Simulation summary

Bi2Ti4O11 (bismuth tetratitanate) [#12]; r²SCAN; b-axis hole effective mass 0.92 m_0; c-axis hole effective mass 2.0 m_0
Sr3Ag4Ge2 [C2/m]; r²SCAN; ΔHf -0.39 eV/atom
Ca6N3HBr2 [#164]; r2SCAN shifted to the HSE06 gap; refractive index in the long-wavelength limit 2.12; ε_inf 4.50; index of refraction at 589 nm 2.22; long-wavelength birefringence 0.046; birefringence Δn at 589 nm 0.059; νd 14
PtCuLa2O6 [#12]; r²SCAN; net magnetization 0.00 μB per atom
Ba3GeO5 [#215]; r²SCAN; Ba 5p orbital occupancy per atom 5.9; normalized first moment of the occupied Ba 5p projected density of states about the VBM -11.51 eV; Ge 4s orbital occupancy per atom 0.5; normalized first moment of the occupied Ge 4s projected density of states about the VBM -6.94 eV; Ge 4p orbital occupancy per atom 1.0; normalized first moment of the occupied Ge 4p projected density of states about the VBM -4.23 eV
NdRuSi3 [I4mm]; r²SCAN; electronic density of states at the Fermi level N(EF) 0.34 per eV per atom
Pt2FeTa [#123]; r²SCAN; total DOS at the Fermi energy calculated with SOC 0.61 per eV per atom; cohesion energy calculated with SO coupling 6.12 eV/atom
Ba2Sb2O5 [#62]; r2SCAN shifted to the HSE06 gap; n (E ∥ a, λ = 589 nm) 1.96; refractive index along the b axis at 589 nm 2.06; RI at 589 nm (along c) 2.09